We ran LAK on La3FeO6 (Cmc2_1, no. 36) (spins alternating (001) planes) (remark: doubtful: it includes the strain energy of another functional's geometry) and found that its ΔE relative to the FM-initialized calculation is 8.20 meV per Fe atom.